Simulation summary

Within r2SCAN+rVV10, ZrSiTe₄ (space group Cmc2₁, No. 36) is found to have an energy above the convex hull of 14 meV/atom, an E_coh of 4.04 eV per atom, a density ρ of 5.95 g cm⁻³ and a formation energy E_f calculated with spin–orbit coupling (SOC) of -0.560 eV per atom.

Within r²SCAN, RaSi6N8 (space group Imm2) is found to have an energy above the convex hull of 0.0 meV/atom, an E_coh of 5.82 eV per atom, a density ρ of 4.62 g cm⁻³ and a formation energy E_f calculated with spin–orbit coupling (SOC) of -1.298 eV per atom.